Q: What does vdW-DF2 give for the (10-10) surface plane of MoCo5 [P-62m] (slab thickness = 7.5 Å)?
A: The work function is 4.95 eV.

Q: What does WC give for a (100) film of Co2Pd2Ni5 (about 10 Å thick (on the ordered crystal's own axes), with Pt for the outermost Co)?
A: The work function is 4.82 eV.

Q: What does r²SCAN give for the (010) surface plane of Hf2N [Pnnm] (slab thickness = 10.9 Å)?
A: The work function is 3.68 eV.

Q: What does r²SCAN give for a (001)-cut slab of Nb2Co7 (thickness ~12 Å, Cu replacing the outermost Co atoms) (remark: doubtful)?
A: The work function is 5.01 eV.